DFT results

Within PBEsol, tetragonal BBe2N4P in I-4 is found to have a formation energy of -1.17 eV/atom.
Within r2SCAN, rhombohedral AlMoO4Zn in R3m is found to have a calculated least direct gap of 2.09 eV.
monoclinic Cd2Cs2O3 in C2/m was studied in r2SCAN, where its magnetic moment equals 0.00 μB/atom.
AuCu3-type uranium trialuminide was studied in r2SCAN, where its bulk modulus equals 88 GPa.
orthorhombic MoNbO4 in Pbcn was studied in r2SCAN, where its shear modulus equals 98 GPa and its Young's modulus equals 259 GPa.
orthorhombic CN3Ta4 in Fdd2 was studied in r2SCAN, where its density equals 14.78 g/cm³, its cohesive energy equals 7.82 eV/atom and its states at Fermi level equals 0.441 per eV per atom.
Within r2SCAN+rVV10, Ba2YPaO6 in Fm-3m is found to have a shear modulus of 66 GPa and a Young's modulus of 170 GPa.
The (11-20) surface of Zr3WRe5 in R-3 was studied in r2SCAN, where its surface energy equals 2.88 J/m2.